First-principles data

Calculations on AlNbAs2I2 (P2/m) with r2SCAN+D3(BJ) yield an E_form of -0.27 eV per atom. With SevenNet-0 (machine-learned potential), we obtain for ZrHfSi4 (P2/c) an E_form of -0.57 eV per atom. With LDA, we obtain for La2AgInSb4 (P-4m2) an E_form of -0.68 eV per atom. Calculations on CdSiCTe (P3m1) with BLYP (remark: doubtful: it includes the strain energy of another functional's geometry) yield an E_form of 0.63 eV per atom. With PBEsol, we obtain for perovskite-type Mn4C (Pm-3m) (remark: doubtful: it includes the strain energy of another functional's geometry) an E_form of -0.01 eV per atom. Calculations on TiTaNi2Si4 (P2/m) with PBE yield an E_form of -0.42 eV per atom. With RPBE, we obtain for GeSi11 (C2) (remark: doubtful: it includes the strain energy of another functional's geometry) an E_form of 0.01 eV per atom. With LDA, we obtain for Sn2S3Se (P3m1) (remark: doubtful: it includes the strain energy of another functional's geometry) an E_form of -0.20 eV per atom. With LDA, we obtain for CoNi3Si8 (I4/mmm) an E_form of -0.54 eV per atom. With PBEsol, we obtain for MgCdTi4O8 (F-43m) an E_form of -2.68 eV per atom. In experiments on RuSi (phase not stated), the formation enthalpy is -15.9 kcal/mol (298 K). With SCAN, we obtain for FeSi-type RuSi (P213) an E_form of -0.68 eV per atom. Calculations on Hf2CSi (Pmmn) with SCAN (remark: doubtful: it includes the strain energy of another functional's geometry) yield an E_form of -0.70 eV per atom.